Compound & Space group & System & Theory & Absolute Seebeck coefficient S(T = 900 K) at doping level N = 1e+18 cm⁻³ [μV/K] & Absolute Seebeck coefficient S(T = 900 K) at doping level N = 1e+19 cm⁻³ [μV/K] & Absolute Seebeck coefficient S(T = 900 K) at doping level N = 1e+20 cm⁻³ [μV/K] & Absolute Seebeck coefficient S(T = 900 K) at doping level N = 1e+21 cm⁻³ [μV/K] \\
\hline
Sc$_2$OSe$_2$ & C2/m & hole carriers & r²SCAN + spin-orbit coupling & 667 & 472 & 284 & 131 \\